Within rev-vdW-DF2, Y6C3Se2S [C2/m, no. 12] is found to have a cell volume per atom of 19.5 Å³/atom. Within rVV10, hexagonal GeSb4Te7 [P-3m1] (+1.5% uniaxial strain along [11-20], other dimensions held) is found to have a lowest zone-center optical phonon frequency (negative if imaginary) of -37.10 cm-1.